thermal ALD of Ni2Si on Ni-terminated δ-Ni2Si(100) (axes b < a < c) from Ni(iPr-amd)2, then SiH2Cl2, doses: 10 Pa for 2 s then 100 Pa for 10 s, with 5 s purges, iPr-amd: N,N'-diisopropylacetamidinate / a mean-field microkinetic model on r2SCAN+rVV10//rev-vdW-DF2 (worse than guessing on published processes) (remark: this model missed its lab check; growth from the precursor alone may be false; the model has no sink for the precursor's carbon, so any that stays limits growth; some by-products' volatility is assumed; unlimited, CVD-like growth from an endless supply of gas, off the film's composition, with solid C favoured; the precursor alone deposits more if its residues can form a compound) / net Ni growth per cycle at 300 °C 1.5 atoms/nm² / net Si growth per cycle at 300 °C 2.9 atoms/nm² / net Ni growth per cycle at 400 °C 18 atoms/nm² / net Si growth per cycle at 400 °C 35 atoms/nm²
thermally driven atomic layer deposition of NiSi₂ on NiSi₂(111) (Si termination) with a Ni(η5-C5H5)2 half-cycle followed by the SiH₂Cl₂ half-cycle, doses: 10 Pa for 2 s then 100 Pa for 10 s, with 5 s purges / a mean-field microkinetic model on optB88-vdW//rev-vdW-DF2 (worse than guessing on published processes) (remark: this model missed its lab check; growth from the precursor alone may be false; the model has no sink for the precursor's carbon, so any that stays limits growth; some by-products' volatility is assumed; saturation is unsure, as dense layers rebuild the surface; no growth of NiSi2; that may be false, as this functional puts deposition too far uphill) / net Ni growth per cycle at 100 °C 0.00 atoms/nm² / net Si growth per cycle at 100 °C 0.00 atoms/nm²
thermal ALD of NiSi on Ni/Si-terminated NiSi(111) using Ni(CH₂CHCH₂)₂ and then SiH₃N(CH₃)₂, doses: 10 Pa for 2 s then 100 Pa for 10 s, with 5 s purges / a mean-field microkinetic model on rev-vdW-DF2 (worse than guessing on published processes) (remark: this model missed its lab check; growth from the precursor alone may be false; the model has no sink for the precursor's carbon, so any that stays limits growth; unlimited, CVD-like growth from an endless supply of gas, off the film's composition, with solid C favoured; the amount may depend on the film's assumed reach; the precursor alone deposits more if its residues can form a compound) / net Ni growth per cycle at 400 °C 48 atoms/nm² / net Si growth per cycle at 400 °C 96 atoms/nm²